Ru(cyclo[CH2CHCHCHCHCH])(C6H6) adsorbed on Al/Ru-terminated RuAl(110) by RPBE//rev-vdW-DF2 (remark: the same calculation in rev-vdW-DF2 missed its lab check; an adsorbate's ring lies on the surface, and has nearly left its metal) -> formation energy relative to Ru(s), CH₄(g) and H₂(g) 15.53 eV
CHC adsorbed on Ir(111) precovered with 5.8 N per nm², 1.03 nm² cell by rev-vdW-DF2 (remark: this method missed its lab check on clean surfaces; the layer rearranges into a higher form than its reference, and a lower one may exist) -> formation energy ΔEf with respect to gaseous CH₄ and H₂ 3.54 eV, adsorption energy penalty vs. the clean surface (positive = weaker binding) 1.03 eV
TiCpCl adsorbed on Si/Ti-terminated Ti5Si3(0001) by optB88-vdW//rev-vdW-DF2 (remark: the same calculation in rev-vdW-DF2 missed its lab check; the program warned about an electronic state) -> ΔE_form (ref. Ti(s), CH₄(g), HCl(g), H₂(g)) 1.00 eV
interstitial H atom near the interface of SiO₂ with GaN(11̄00), 1.3 Å into the GaN from interface 2, bonded to 1 N at charge +1, bonded to 3 Ga at charge -1, Fermi level at the VBM of GaN, against H2 molecules by HISS (remark: one site in one model; its depth differs with its charge; not checked against measurements) -> E_form(q = -1) 5.51 eV
oxygen vacancy near the HfO₂/GaN(0001) interface, 1.9 Å into the amorphous HfO2 from interface 2, the N face, (000-1), of GaN against HfO2, at a site bonded to 2 Hf, Fermi level at the VBM of GaN, against O2 molecules by HSE06 (remark: one site in one model; not checked against measurements) -> E_form(q = +1) 2.56 eV, E_form(q = 0) 5.93 eV, E_form(q = -1) 9.39 eV, E_form(q = -2) 13.23 eV
AlCl₂ adsorbed on the Rh(111) surface precovered with 9.9 × 10^14 AlCl/cm², 1.01 nm² cell by r2SCAN+rVV10//rev-vdW-DF2 (remark: the same calculation in rev-vdW-DF2 missed its lab check on clean surfaces; an adsorbed state may be short-lived; the slab's lower magnetic state isn't used) -> formation energy relative to Al(s), HCl(g) and H₂(g) -2.69 eV
CH₃CH₂CH on the θ-CuAl₂(101) surface terminated by Al and Cu by RPBE//rev-vdW-DF2 (remark: the same calculation in rev-vdW-DF2 missed its lab check) -> formation energy ΔEf with respect to gaseous CH₄ and H₂ 3.17 eV
Rh(cyclo[CCHCHCHCH]) adsorbed on Al/Rh-terminated RhAl(110) precovered with 2.0 Al(CH3) per nm², 1.01 nm² cell by optB88-vdW//rev-vdW-DF2 (remark: the same calculation in rev-vdW-DF2 missed its lab check on clean surfaces; an adsorbed state may be short-lived) -> formation energy relative to Rh(s), CH₄(g) and H₂(g) 5.16 eV, adsorption energy penalty vs. the clean surface (positive = weaker binding) -1.12 eV
a Si vacancy near the interface of Si3N4 on Si(111), 3.7 Å into the Si from interface 1, at a site bonded to 4 Si, Fermi level at the VBM of Si, against Si by HISS (remark: one site in one model; the defect moves or rebonds away from this site; not checked against measurements) -> E_form(q = +1) 2.56 eV, E_form(q = 0) 2.00 eV, E_form(q = -1) 3.10 eV, E_form(q = -2) 4.84 eV
SiH₃* on Ru(0001) bearing 3.1 pre-adsorbed N,N′-dimethylacetamidinate (Me-amd) ligands per nm², 1.59 nm² cell, Me-amd: N,N'-dimethylacetamidinate by r2SCAN+rVV10//rev-vdW-DF2 (remark: the same calculation in rev-vdW-DF2 missed its lab check on clean surfaces) -> formation energy ΔEf with respect to gaseous SiH₄ and H₂ -2.33 eV
chlorine substituting for oxygen in amorphous indium gallium zinc oxide (In:Ga:Zn = 4:2:3), at an O site originally bonded to In at 2.05 Å, In at 2.10 Å, In at 2.11 Å, Fermi level at the conduction band minimum, against ½Cl2 and ½O2 by HISS (remark: a learned potential made the glass; not checked against measurements; one site in one model; includes a lasting rearrangement of the glass) -> E_form, charge state +1 1.96 eV
O interstitial near the amorphous HfO₂/amorphous Al₂O₃ interface, 3.2 Å into the amorphous HfO2 from interface 2, bonded to 1 Al + 1 Hf + 1 O at charge +2, bonded to 1 Al + 2 Hf at charge -2, Fermi level at the VBM of amorphous HfO2, against O2 molecules by r2SCAN (remark: one site in one model; includes a wider rearrangement of the stack; not converged with the cell's size; its depth differs with its charge; not checked against measurements) -> E_form(q = +2) 0.44 eV
interstitial Cl near the interface of HfO2/SiO2 on Si(001) (model 2), 1.7 Å into the amorphous SiO2 from interface 4, the lower (001) face of Si against SiO2, bonded to 1 Si at charge +1, bonded to 1 Hf + 1 Si at charge -1, Fermi level at the VBM of Si, against Cl2 molecules by r2SCAN (remark: one site in one model; its rebonding leaves an atom further out short of a bond; not checked against measurements) -> E_form(q = 0) -0.91 eV
SiCl2N(CH3)2 adsorbed on Ni/Si-terminated NiSi(010) (axes b < a < c) by RPBE//rev-vdW-DF2 (remark: the same calculation in rev-vdW-DF2 missed its lab check) -> formation energy referenced to gas-phase CH₄, NH₃, SiH₄, HCl and H₂ 0.27 eV
Pt(CH2)(CH3)(CO)2 adsorbed on Pt(111) by RPBE//rev-vdW-DF2 (remark: the same calculation in rev-vdW-DF2 missed its lab check; a bond is so stretched that an adsorbate may be little more than its pieces; a ligand is bound by another atom than usual) -> ΔE_form (ref. Pt(s), CH₄(g), H₂O(g), H₂(g)) 5.28 eV
NiCp adsorbed on Al-terminated Ni2Al3(10-11) by RPBE//rev-vdW-DF2 (remark: the same calculation in rev-vdW-DF2 missed its lab check) -> formation energy relative to Ni(s), CH₄(g) and H₂(g) 4.66 eV